{"compound": "ScCu2Zn10", "space_group": "P-1", "system": "neutral Zn vacancy (14-fold site), 26-atom cell", "method": "HSE03", "density of states within about 0.4 eV of the Fermi level [states/eV per atom]": 0.317}
{"compound": "rhombohedral Ti4VAl2C3", "space_group": "R3m, #160", "system": "neutral Ti vacancy (site 3 of 4), 40-atom cell", "method": "PBEsol", "density of states within about 0.4 eV of the Fermi level [states/eV per atom]": 0.410}
{"compound": "Ti8Al7Ge", "space_group": "Imma", "system": "far pair", "method": "r2SCAN", "density of states within about 0.4 eV of the Fermi level [states/eV per atom]": 0.740, "interaction energy of the pair (negative for attraction) [eV]": 0.051}
{"compound": "orthorhombic In4GaAlSb6", "space_group": "Pmm2, #25", "system": "substitutional Pb on the In site (site 2 of 4), 1 in 8", "method": "r²SCAN+rVV10", "density of states within about 0.4 eV of the Fermi level [states/eV per atom]": 0.403}
{"compound": "monoclinic Sc4ZnPt7", "space_group": "C2, #5", "system": "far pair", "method": "r²SCAN+SOC", "density of states within about 0.4 eV of the Fermi level [states/eV per atom]": 0.315}
{"compound": "monoclinic MgHf4S8", "space_group": "C2/m, #12", "system": "neutral Hf vacancy (site 1 of 2), 26-atom cell", "method": "r2SCAN", "density of states within about 0.4 eV of the Fermi level [states/eV per atom]": 0.007}
{"compound": "triclinic In5GaP2Sb4", "space_group": "P1, #1", "system": "substitutional Cd on the In site (site 3 of 5), 1 in 10", "method": "r²SCAN+SOC", "density of states within about 0.4 eV of the Fermi level [states/eV per atom]": 0.165}
{"compound": "tetragonal ScZr3Sn2", "space_group": "P-4m2, #115", "method": "LDA", "density of states within about 0.4 eV of the Fermi level [states/eV per atom]": 0.913}
{"compound": "monoclinic In5Sn2", "space_group": "C2/m, #12", "method": "optB88-vdW", "density of states within about 0.4 eV of the Fermi level [states/eV per atom]": 0.485}
{"compound": "orthorhombic CaVO3", "space_group": "Pnma", "method": "r2SCAN", "density of states within about 0.4 eV of the Fermi level [states/eV per atom]": 0.399}
{"compound": "CaAuIn2", "space_group": "Cmcm", "system": "Na substituting for Ca, 1 in 8", "method": "HSE06", "density of states within about 0.4 eV of the Fermi level [states/eV per atom]": 0.274}
{"compound": "tetragonal Mg5RhCu4", "space_group": "P4/mmm, #123", "system": "substitutional Al on the Mg site (site 2 of 3), 1 in 20", "method": "r²SCAN+rVV10", "density of states within about 0.4 eV of the Fermi level [states/eV per atom]": 0.301}
{"compound": "orthorhombic BaPd2AsSb", "space_group": "Fmmm, #69", "method": "LAK", "density of states within about 0.4 eV of the Fermi level [states/eV per atom]": 0.387}
{"compound": "monoclinic BaIn4Sb2", "space_group": "C2/m, #12", "method": "BEEF-vdW", "density of states within about 0.4 eV of the Fermi level [states/eV per atom]": 0.335}
{"compound": "orthorhombic ordered NbW1.5Mo0.5C3", "space_group": "Pmm2, #25", "system": "neutral Mo vacancy, 48-atom cell", "method": "PBEsol", "density of states within about 0.4 eV of the Fermi level [states/eV per atom]": 0.412}
{"compound": "Na2NbF6", "space_group": "P42/mnm", "system": "Sn substituting for Nb, 1 in 4", "method": "r²SCAN+D3(BJ)-ATM", "density of states within about 0.4 eV of the Fermi level [states/eV per atom]": 0.651}
{"compound": "hexagonal TaNb6C2N5", "space_group": "P-6m2, #187", "method": "MGGAC", "density of states within about 0.4 eV of the Fermi level [states/eV per atom]": 0.366}
{"compound": "monoclinic Ta2MoGe2Si4", "space_group": "C2, #5", "system": "neutral Si vacancy (next to 2 Ge, 3 Mo, 3 Si and 2 Ta), 27-atom cell", "method": "rev-vdW-DF2", "density of states within about 0.4 eV of the Fermi level [states/eV per atom]": 0.343}
{"compound": "triclinic CaSc2Zr3N6", "space_group": "P-1, #2", "system": "substitutional Ti on the Zr site (site 2 of 2), 1 in 9", "method": "r2SCAN", "density of states within about 0.4 eV of the Fermi level [states/eV per atom]": 0.213}
{"compound": "tetragonal Ti2CrRh", "space_group": "P4/mmm, #123", "method": "HSE06", "density of states within about 0.4 eV of the Fermi level [states/eV per atom]": 0.627}
{"compound": "V3Fe", "space_group": "Pm-3n", "system": "Mn substituting for Fe, 1 in 8", "method": "HSE12s", "density of states within about 0.4 eV of the Fermi level [states/eV per atom]": 0.596}
{"compound": "Ti2C", "space_group": "R-3m", "method": "PBEsol", "remark": "doubtful: it relaxed to a cell whose proportions differ from the given one's by over 8%", "density of states within about 0.4 eV of the Fermi level [states/eV per atom]": 0.634}
{"compound": "monoclinic Ba3AuAg3", "space_group": "C2/m, #12", "method": "r2SCAN", "density of states within about 0.4 eV of the Fermi level [states/eV per atom]": 0.596}
{"compound": "tetragonal Y5RuIn4", "space_group": "P4/mmm, #123", "method": "BEEF-vdW", "density of states within about 0.4 eV of the Fermi level [states/eV per atom]": 0.615}